First-principles data

| Formula | System | Method | Remark | Result |
|---|---|---|---|---|
| a free-standing (001) film of 6 cation layers cut from θ (C2/m) Al2O3 | indexed on a 11.8 × 2.9 × 5.6 Å cell, bare | PBEsol on r²SCAN+rVV10 geometries | not checked against measurements; it may have no barrier to the lower form; only metastable | surface formation energy (mean of both faces) 2.35 J m-2; energy relative to the bulk α (corundum, R-3c) phase 512.9 meV per cation; unsigned vacuum potential jump ΔV_vac between opposite faces 0.00 eV |
| wurtzite-type AlN with magnesium substituted on 8.33% and zirconium on 8.33% of the cation sites | (0001) film, ε_xx = ε_yy = +3%, single SQS cell (Al40Mg4Zr4N48), single ferroelectric domain | PBEsol | not checked against measurements | elastic stiffness coefficient c11 (Voigt notation) 292 GPa; elastic stiffness coefficient c12 (Voigt notation) 107 GPa; elastic stiffness coefficient c13 (Voigt notation) 113 GPa; elastic stiffness coefficient c33 (Voigt notation) 188 GPa; elastic stiffness coefficient c44 (Voigt notation) 113 GPa |
| polar dissociation of an isolated MnCl(CO)2 molecule to Mn(CO)2⁺ and Cl⁻ by electron impact | - | PBE0-D3(BJ)//ωB97X-D3(BJ) | not checked against measurements | E_th (thermochemical, 0 K) 7.25 eV |
| clean Mo(110) | Si atom (in C5H13O2Si; bonded to 2 O and C, and to 2 Mo of the surface) of reacted Si(nPr)(OMe)3 (split into C5H13O2Si (on Mo) and CH3O (on Mo)), coverage 0.65 × 10¹⁴ cm⁻² | r²SCAN ΔSCF on r²SCAN+rVV10 geometries | its lab check passed, but had no case like this; other products may be lower | E_B(Si 2p3/2) (E_F = 0, calibrated to one experimental line) 100.87 eV |
| gas-phase reaction LaCp3 + HF → LaCp2F + CpH | - | ωB97M-V//PBE0-D3(BJ) | not checked against measurements; the saddle lies below the separated products; the reactants first form a complex; the barrier from the reactants' complex may be much higher | apparent enthalpy barrier of the single step at 298 K, relative to infinitely separated reactants -17.3 kJ/mol; single-step activation free energy from separated reactants at 298 K and 1 bar 21 kJ/mol; single-step activation free energy from separated reactants at 500 K and 1 bar 48 kJ/mol; single-step activation free energy from separated reactants at 700 K and 1 bar 75 kJ/mol |
| gas-phase dissociative ionization e⁻ + dmp → (CH3)2NCH2CH2⁺ (rearranged) + CH2 + 2 e⁻ | parent molecule: 3-dimethylaminopropyl radical | r²SCAN-D4//ωB97X-D3(BJ) | not checked against measurements | E_th (thermochemical, 0 K) 8.76 eV |
| Rh adatom on the Al/Rh-terminated (211) surface of CsCl-type RhAl | non-reconstructed surface | r²SCAN | not checked against measurements; uses lower magnetic states in which it wasn't relaxed; this ideal face wouldn't be stable in equilibrium | E_form^eff (T = 300 °C, vs. bulk crystal at exact stoichiometry) 1.15 eV |
| gas-phase dissociative electron attachment e⁻ + YH(vinyl)2 → YH(vinyl)⁻ + C2H3 | - | PBE0-D3(BJ)//ωB97X-D3(BJ) | not checked against measurements | E_th (thermochemical, 0 K) 2.75 eV |
| gaseous SbH2(OEt) | name: ethoxodihydridoantimony | PBE0-D3(BJ)//ωB97X-D3(BJ) | not checked against measurements | vertical ionization potential 9.61 eV; adiabatic ionisation potential (AIP) 8.76 eV; electron affinity E(optimized neutral) − E(optimized anion) 0.14 eV; VDE (anion) 1.54 eV |
| gaseous Cu(hfac)2(OMe2) | hfac: hexafluoroacetylacetonato | ωB97M-V//PBE0-D3(BJ) | - | multiplicity (2S + 1) of the ground state 2 |
| gaseous AsHMe2 | name: dimethylarsine | binary-encounter-Bethe (BEB) theory on Hartree-Fock orbitals with an ωB97M-V threshold | not checked against measurements | electron-impact total ionization cross section (TICS) at 10 eV 0.228 Å²; electron-impact total ionization cross section (TICS) at 12 eV 0.710 Å²; electron-impact total ionization cross section (TICS) at 15 eV 1.86 Å²; electron-impact total ionization cross section (TICS) at 20 eV 4.29 Å²; electron-impact total ionization cross section (TICS) at 30 eV 7.61 Å²; electron-impact total ionization cross section (TICS) at 50 eV 10.0 Å² |
| bare CoSi2(111), ending in a Si-Co-Si trilayer | O atom (in C2CoNO3; bonded to C; one of 2 alike) of reacted Co(CO)3(NO) (split into C2CoNO3 (on Co and Si) and CO (on Co)), coverage 0.91 per nm² | r²SCAN+rVV10 | other products may be lower | bonded O–C distance 1.14 Å; height above the topmost non-hydrogen atom of the adsorbate-free surface 3.1 Å |
| clean Ru(0001) | reaction Ru(dmbd)(CO)3 → Ru(dmbd)(CO)2* + CO* (Ru(dmbd)(CO)3 = tricarbonyl(2,3-dimethylbutadiene)ruthenium), simulation cell cross-section 1.01 nm² | RPBE//r²SCAN+rVV10 | not checked against measurements | ΔE_rxn (separated reactants → adsorbed products, surface annealed) -1.53 eV |
| gaseous BCl2(NHMe) | name: dichloro(methylamino)borane | ωB97M-V//ωB97X-D3(BJ) | - | vertical ionization potential 10.14 eV |
| amorphous InGaZnO4 of low density (5.24 g/cm³) | O atom (bonded to 1 In and 3 Zn; 3.54 Å from the defect) at an O vacancy holding one H (charge +1; as H on metal; the missing O was bonded to 2 In and 2 Zn; nearest metals In at 2.2 Å, Zn at 2.3 Å, Zn at 3.2 Å, In at 3.3 Å and Ga at 3.5 Å) | HSE06 on r²SCAN geometries | such values missed their lab check; a learned potential made the glass; includes a lasting rearrangement of the glass; the sign means little, as η is near 1 | ¹⁷O QCC (C_Q) -2.10 MHz |
| Co(tmeda)(C2H4) adsorbed on Co(0001) | tmeda: tetramethylethylenediamine | rev-vdW-DF2 | - | shortest Co(adsorbate)–Co(surface) bond length 2.27 Å; closest C(ads)–Co(surf) contact 2.07 Å; intramolecular Co–C bond length of the adsorbed species 2.19 Å; longest carbon-carbon bond length in the adsorbate 1.51 Å; intramolecular Co–N bond length of the adsorbed species 2.27 Å; intramolecular C–N bond length of the adsorbed species 1.48 Å |
| Ir(cyclo-CCHCHCHCH)(CO)2* → Ir(CO)2* + cyclo-CCHCHCHCH* on Ir(111) | - | harmonic transition-state theory on RPBE//rev-vdW-DF2 | - | log10 of the forward rate constant in s⁻¹ at 200 °C 7.0; log10 of the forward rate constant in s⁻¹ at 300 °C 8.2; log10 of the forward rate constant in s⁻¹ at 400 °C 9.0; log10 of the reverse rate constant in s⁻¹ at 300 °C, per site at unit coverages 12.1 |
| Cl atom elimination from WCl3(NH2) upon gas-phase electron capture to leave the WCl2(NH2)⁻ anion | - | ωB97M-V//ωB97X-D3(BJ) | not checked against measurements; a ground state's spin is unsure | E_th (thermochemical, 0 K) 2.74 eV |
| As_2O≡Ga• centre near the interface of Al2O3 on cation-terminated In0.5Ga0.5As(001) | 0.5 Å into the In0.5Ga0.5As from interface 2, the lower cation-terminated (001) face of In0.5Ga0.5As against Al2O3, total charge 0, reaction: Ga-H + H2O → Ga-OH + H2 | HISS | one path at one site in one model; an end point may not be fully relaxed; not checked against measurements | initial-state energy relative to the isolated neutral passivated site and gas-phase H2O -0.32 eV |
| interstitial La in amorphous AlN | q = +1, cell-to-cell mean | PBEsol on r²SCAN geometries | not checked against measurements; a learned potential made the glass; a lower path may be missing | energy barrier to migrate 10 Å from the most stable site 4.55 eV |
| Si(100)-(2×1) with coadsorbed OH and H (one pair per dimer, all OH along one edge of the dimer row) | band of the wag of CH2 bonded to C and N (mixed with the umbrella of CH3 bonded to C; 3 modes per cell) at the reacting site after the step O-H* + Hf(NEtMe)4 → O-Hf(NEtMe)3* + HNEtMe, supercell cross-section 1.2 nm² | r²SCAN+rVV10 | the product may have lower forms | intensity-weighted band center in the harmonic approximation 1370 cm-1; harmonic frequency with H replaced by D 1046 cm-1 |
| formation of MoO(NH2)Cl2* and HCl* from MoO(HCl)(NH2)Cl2* on the Mo/N-terminated (001) facet of β-phase Mo2N | - | r²SCAN+rVV10//rev-vdW-DF2 | this method puts whole depositions too far uphill | ΔE_rxn (species adsorbed separately) -0.05 eV |
| gaseous Me-amd⁺ | singlet, rearranged, cation of: the neutral radical of the N,N'-dimethylacetamidinato ligand | r²SCAN-D4//ωB97X-D3(BJ) | - | electronic energy of the triplet state with respect to the singlet state 0.07 eV |
| SiClOCH(CH2N(CH3)2)(CH3)* → dmap* + SiCl* on Ni-terminated δ-Ni2Si(100) (b < a < c) | dmap: 1-dimethylamino-2-propoxide | rev-vdW-DF2 | the barrier may be far too high, as the path may not begin at the reactant's lowest pose | d(O–Si) at the transition state for the bond being cleaved 2.62 Å; TS imaginary mode frequency with a frozen slab (absolute value) 50 cm-1; q_Bader(ads) at the TS -0.39 e; E_ZPE(TS) − E_ZPE(IS) -0.01 eV |
| product complex of the gas-phase ligand exchange Pt(acac)2 + AlH(CH3)2 → PtH(acac) + Al(acac)(CH3)2 | singlet; acac: acetylacetonate | PW6B95-D3(BJ)//ωB97X-D3(BJ) | not checked against measurements; a run didn't converge | ΔH_298 with respect to the isolated reactants -271.3 kJ/mol |
| amorphous InGaZnO_x (In/Ga/Zn molar ratio 1/1/4) | O atom (neighbours Ga at 1.87 Å (which has 4 O), Ga at 1.92 Å (4 O), Zn at 2.01 Å (4 O); 2.68 Å from the defect) at an O vacancy (charge +1; the missing O was bonded to 1 In, 1 Ga and 2 Zn; nearest metals Ga at 1.8 Å, Zn at 2.2 Å, In at 2.5 Å, Zn at 2.6 Å and Zn at 3.2 Å) | HSE06 on r²SCAN geometries | not checked against measurements; a learned potential made the glass; this form is never the stable one in HSE06 | Fermi contact coupling A_iso of ¹⁷O -128 MHz; smallest-magnitude principal value of the ¹⁷O hyperfine tensor -115 MHz; intermediate-magnitude ¹⁷O A-tensor principal component -116 MHz; principal ¹⁷O HFCC (largest in magnitude) -154 MHz |
| SiCl3I* dissociation to SiCl3* + I* on the NiSi(111) surface exposing both Ni and Si | - | harmonic transition-state theory on RPBE//rev-vdW-DF2 | - | log10 of the reverse rate constant in s⁻¹ at 300 °C, per site at unit coverages -5.7; log10 of the reactive uptake coefficient per gas-surface collision at T = 300 °C -12.1 |
| β-ZrF4(100) slab with one ZrF4 unit added | reaction Zr(hfac)3* + F* → ZrF(hfac)3(g) at the added Zr atom (originally bonded to 6 F), 1.54 nm^2 surface supercell | HSE06-D3(BJ)//r²SCAN+rVV10 | not checked against measurements; crowded by its periodic images | etch product desorption energy 2.08 eV |
| process CoO(g) + e⁻ → Co(g) + O⁺(g) + 2e⁻ | - | PBE0-D3(BJ)//ωB97X-D3(BJ) | not checked against measurements; the double hybrid and the other functionals disagree | E_th (thermochemical, 0 K) 17.73 eV |
| adsorbed CH3CHCH2 on the Si-terminated (011) facet of PtSi (axes chosen so that b < a < c) | - | detailed balance with unit sticking on rev-vdW-DF2 | this method missed its lab check on binding energies | log10(k_des/s⁻¹) at 200 °C 0.3; log10(k_des/s⁻¹) at 300 °C 3.3; log10(k_des/s⁻¹) at 400 °C 5.4 |
| hydrogen–zirconium neutral-atom pair in isolation | interaction energy as a fraction of the bare internuclear repulsion, lowest state identified | scalar-relativistic r²SCAN | not checked against measurements; r2SCAN's free Zr atom has a configuration that isn't the lowest in CCSD(T) | Coulomb screening function at an internuclear distance of 0.4 Å 0.137; Coulomb screening function at an internuclear distance of 0.45 Å 0.115; Coulomb screening function at an internuclear distance of 0.5 Å 0.0968; Coulomb screening function at an internuclear distance of 0.6 Å 0.0676; Coulomb screening function at an internuclear distance of 0.7 Å 0.0472; Coulomb screening function at an internuclear distance of 0.8 Å 0.0329 |
| wurtzite AlN with Zn on 16.7% of the cation sites and Hf on 16.7% of the cation sites | (0001) film at +3% biaxial strain, one quasi-random Al32Zn8Hf8N48 cell, single domain | LDA | not checked against measurements | piezoelectric tensor element e33 3.32 C/m2; piezoelectric tensor element e31 -0.58 C/m2; piezoelectric tensor element e15 -0.15 C/m2; e31,f piezoelectric coefficient of a substrate-clamped film -2.78 C/m2 |